Calculated properties

When an O vacancy holding one H (charge 0; as H on metal; the missing O was bonded to 1 Ga and 3 Zn; nearest metals Zn at 1.6 Å, Zn at 1.7 Å, Zn at 1.8 Å, Zn at 3.5 Å and Zn at 3.5 Å) in amorphous indium gallium zinc oxide with an atomic ratio of In:Ga:Zn = 1:3:6 is calculated with DFT-HSE06 (remark: not checked against measurements; a learned potential made the glass), the energy relative to the mean of the two neighbouring charge states (positive if this form is never stable) is 0.81 eV. When the gas-phase dissociative ionization e⁻ + AsPhCl2 → AsCl2 + Ph⁺ + 2 e⁻ is calculated with B2GP-PLYP-D3(BJ)//ωB97X-D3(BJ) (remark: not checked against measurements), the thermochemical threshold energy at 0 K is 11.34 eV. We ran r²SCAN + Boltzmann transport with a constant relaxation time on phi-AgIn2 (r²SCAN geometry) (remark: this method missed its lab check on Hall coefficients for a constant mean free path; the mean Hall coefficient's sign depends on the scattering that is assumed) and found that its ordinary weak-field Hall coefficient at 295 K (negative if electron-like) (field along a) is -0.456 ×10⁻¹⁰ m³/C, its ordinary weak-field Hall coefficient at 295 K (negative if electron-like) (field along c) is -1.11 ×10⁻¹⁰ m³/C and its ordinary weak-field Hall coefficient at 295 K (negative if electron-like) (averaged over directions) is -0.673 ×10⁻¹⁰ m³/C. When gaseous RuBr2(CO)3 (name: dibromotricarbonylruthenium) is calculated with B2GP-PLYP-D3(BJ)//ωB97X-D3(BJ) (remark: not checked against measurements), the vertical ionization energy is 9.34 eV, the adiabatic ionization energy is 8.96 eV, the vertical electron affinity is 2.46 eV, the adiabatic electron affinity is 2.93 eV and the anion vertical detachment energy is 3.30 eV. When gaseous Mo(allyl) (name: (allyl)molybdenum) is calculated with binary-encounter-Bethe (BEB) theory on Hartree-Fock orbitals with an ωB97M-V threshold (remark: not checked against measurements; Hartree-Fock's electronic state may differ from DFT's), the peak total electron-impact ionization cross section is 14.6 Å² and the electron energy at the peak of the ionization cross section is 66 eV. We ran optB88-vdW on rev-vdW-DF2 geometries on an ordered monolayer of the phosphonic acid C4H11O3P (R-PO(OH)2 → RPO3* + H2, R = butyl) on bare Cu(100) substrate (remark: not checked against measurements; a small difference, which magnifies errors) and found that its reaction energy per added molecule (on going from 3.94 to 4.51 per nm², negative if favourable) is 0.6 eV and its reaction energy per added molecule (on going from 4.51 to 5.26 per nm², negative if favourable) is 3.0 eV. We ran DFT-r2SCAN on cubic InP [F-43m] (stretched along [211], otherwise unconstrained) and found that its distance between the In-P neighbours that the load stretches most (at 0% tensile strain) is 2.558 Å, its distance between the In-P neighbours that the load stretches most (at 1% tensile strain) is 2.566 Å, its distance between the In-P neighbours that the load stretches most (at 2.5% tensile strain) is 2.581 Å, its distance between the In-P neighbours that the load stretches most (at 5% tensile strain) is 2.609 Å, its distance between the In-P neighbours that the load stretches most (at 7.5% tensile strain) is 2.642 Å and its distance between the In-P neighbours that the load stretches most (at 10% tensile strain) is 2.681 Å. We ran rev-vdW-DF2//r²SCAN+rVV10 on the reaction C6H6N* + H* → aniline at a full inhibitor layer of aniline (bound by aniline + OH* → C6H6N* + H2O; 2.7 per nm²) on a-TiO2 with a surface OH coverage of 4.1 per nm² (1.46 nm² supercell) (remark: r2SCAN+rVV10 missed its lab check on layers' densities and losses; one patch of a glass that a learned potential made) and found that its activation barrier is 0.50 eV, its reaction energy (to the adsorbed products) is -0.25 eV, its reaction energy (to the separated products) is 0.97 eV and its desorption energy of the gaseous product is 1.21 eV.